Computed values

At the r2SCAN ΔSCF on r2SCAN+rVV10 geometries level, a surface Pt atom (bonded to H and 9 Pt; 0.1 Å above the adsorbate-free surface's top heavy atom) beside the adsorbed product of the step NH2* → NH* + H* (earlier: NH2 is adsorbed alone) on pristine Pt(111) (coverage 0.94 × 10¹⁴ cm⁻²) (remark: the program warned about the relaxation's electronic state; the product may have lower forms) shows a binding energy of the Pt 4f7/2 photoemission line (zero at the Fermi level, calibrated using one measured line) of 71.61 eV, a ΔEB(Pt 4f7/2) relative to the substrate line of 0.55 eV, an initial-state Pt 4f7/2 chemical shift referenced to the substrate signal of 0.07 eV and a screening component of the substrate-referenced platinum 4f7/2 binding-energy shift of 0.48 eV.